Calculated properties

Formula	Symmetry	System	Functional	Result
Nb3Pb	Cmcm, No. 63	-	HISS	near-Fermi-level density of states (DOS, window half-width ≈ 0.2 eV) 0.564 states/eV per atom
titanium diselenide	P63mc, No. 186	-	r2SCAN+D3(BJ)	near-Fermi-level density of states (DOS, window half-width ≈ 0.2 eV) 0.269 states/eV per atom
MoNiAl2	Fm-3m	+1% biaxial strain in the (001) plane	LDA	near-Fermi-level density of states (DOS, window half-width ≈ 0.2 eV) 0.867 states/eV per atom; average Fermi velocity 3.843 10⁵ m/s; ⟨σ∥⟩ (tension positive) 2.110 GPa
Sn3InN	Pm-3m	-	r2SCAN	near-Fermi-level density of states (DOS, window half-width ≈ 0.2 eV) 0.457 states/eV per atom